DFT results

| crystal | symmetry | lab value | functional | remark | net spin moment [μB/atom] |
|---|---|---|---|---|---|
| spinel Mn₂O₄Zn | - | - | r²SCAN0 | in its own antiferromagnetic order | 0.0 |
| tetragonal BaMn₂P₂ | #139 | - | r²SCAN+D3 | in its own antiferromagnetic order | 0.0 |
| hexagonal BaO₁₁V₆ | #194 | - | B3LYP | - | 0.6 |
| orthorhombic Fe₂O₄Ti | #74 | Fe2O4Ti (spinel, Fd-3m): saturation moment per atom = 0.0514 μB | r²SCAN0 | - | 0.0 |
| LiYbW2O8 | P2/c | - | PBE+D3 | - | 0.1 |
| UB2 | P6/mmm | - | r²SCAN0 | - | 0.5 |
| columbite CoNb₂O₆ | - | - | B3LYP | - | 0.3 |
| trigonal As₂Mn₂Sr | #164 | - | B3LYP | in its own antiferromagnetic order | 0.0 |